First-principles data

## C11b moly disilicide, vanadium substitutional on molybdenum
RPBE results
remark: not checked against measurements
relaxation volume: -2.3 Å³
slope of the formation energy with tensile biaxial strain in the (001) plane: 75 meV/%
slope of the formation energy with tensile strain under uniaxial stress along [100]: 28 meV/%

## MgO (Fm-3m), C on O's site, in its lowest form at each charge
DD-r2SCAN results
remark: not checked against measurements
relaxation volume (charge -1, Fermi level at the valence band top): 9.7 Å³
relaxation volume (charge -1, Fermi level at the conduction band bottom): -0.7 Å³

## diamond cubic elemental silicon (Fd3̄m), point defect Bi_Si, most stable configuration of each charge state
DD-r2SCAN results
relaxation volume (charge +1, Fermi level at the valence band top): 15.5 Å³
relaxation volume (charge +1, Fermi level at the conduction band bottom): 12.8 Å³
slope of the formation energy with tensile biaxial strain in the (001) plane (charge +1, Fermi level at the valence band top): -121 meV/%
slope of the formation energy with tensile strain under uniaxial stress along [110] (charge +1, Fermi level at the valence band top): -57 meV/%

## quartz (silicon dioxide) (P3₂21), point defect Crᵢ, lowest-energy structure on the migration pathway
DFT-PBEsol results
remark: not checked against measurements
relaxation volume (charge +2, Fermi level at the valence band top): 0.8 Å³
relaxation volume (charge +2, Fermi level at the conduction band bottom): 25.8 Å³

## fcc metallic rhodium, point defect Bᵢ, lowest-energy structure on the migration pathway
DFT-PBEsol results
remark: this method missed its lab check
relaxation volume: 8.6 Å³

## beta-trisilicon tetranitride, point defect Sb_Si, most stable configuration of each charge state
DD-r2SCAN results
remark: not checked against measurements
relaxation volume (charge +1, Fermi level at the valence band top): 9.5 Å³
relaxation volume (charge +1, Fermi level at the conduction band bottom): 11.8 Å³
slope of the formation energy with tensile biaxial strain in the (001) plane (charge +1, Fermi level at the valence band top): -249 meV/%
slope of the formation energy with tensile strain under uniaxial stress along [100] (charge +1, Fermi level at the valence band top, minimum over orientations): -85 meV/%
slope of the formation energy with tensile strain under uniaxial stress along [100] (charge +1, Fermi level at the valence band top, maximum over orientations): -63 meV/%

## C (Fd-3m), vanadium (V, which isn't a vacancy) on C's site, in its lowest form at each charge
DFT (r2SCAN) results
relaxation volume (charge +1, Fermi level at the valence band top): 9.8 Å³
relaxation volume (charge +1, Fermi level at the conduction band bottom): 10.7 Å³
slope of the formation energy with tensile biaxial strain in the (001) plane (charge +1, Fermi level at the valence band top): -495 meV/%
slope of the formation energy with tensile strain under uniaxial stress along [110] (charge +1, Fermi level at the valence band top, minimum over orientations): -339 meV/%
slope of the formation energy with tensile strain under uniaxial stress along [110] (charge +1, Fermi level at the valence band top, maximum over orientations): -149 meV/%

## monoclinic HfO2 (P21/c), Ti on Hf's site next to interstitial N, in its lowest form at each charge
hybrid DFT (HSE06) results
remark: not checked against measurements
relaxation volume (charge +2, Fermi level at the valence band top): -0.8 Å³
relaxation volume (charge +2, Fermi level at the conduction band bottom): -0.7 Å³

## beta-carborundum, P_Si-O_C associate, most stable configuration of each charge state
DFT (r2SCAN) results
remark: not checked against measurements
relaxation volume (charge +1, Fermi level at the valence band top): 0.6 Å³
relaxation volume (charge +1, Fermi level at the conduction band bottom): 0.2 Å³
slope of the formation energy with tensile biaxial strain in the (001) plane (charge +1, Fermi level at the valence band top): -12 meV/%
slope of the formation energy with tensile strain under uniaxial stress along [110] (charge +1, Fermi level at the valence band top, minimum over orientations): -93 meV/%
slope of the formation energy with tensile strain under uniaxial stress along [110] (charge +1, Fermi level at the valence band top, maximum over orientations): 80 meV/%

## titanium disilicide (TiSi₂) (Cmcm), point defect Hᵢ, another low-energy site, H with 2 Si and 3 Ti neighbors, 1.77 Å from the nearest ideal Si lattice position
DFT (r2SCAN) results
remark: rough, from a coarse k-mesh
relaxation volume: 2.0 Å³

## wurtzite gallium(III) nitride (P6₃mc), point defect Si_Ga, most stable configuration of each charge state
hybrid DFT (HSE06) results
remark: not checked against measurements
relaxation volume (charge +1, Fermi level at the valence band top): -5.1 Å³
relaxation volume (charge +1, Fermi level at the conduction band bottom): 1.0 Å³
slope of the formation energy with tensile biaxial strain in the (001) plane (charge +1, Fermi level at the valence band top): 73 meV/%
slope of the formation energy with tensile strain under uniaxial stress along [100] (charge +1, Fermi level at the valence band top): 25 meV/%

## wurtzite aluminium nitride, point defect Fe_Al, most stable configuration of each charge state
DD-r2SCAN results
remark: not checked against measurements
relaxation volume (charge 0): 2.8 Å³
slope of the formation energy with tensile biaxial strain in the (001) plane (charge 0): -61 meV/%
slope of the formation energy with tensile strain under uniaxial stress along [100] (charge 0): -22 meV/%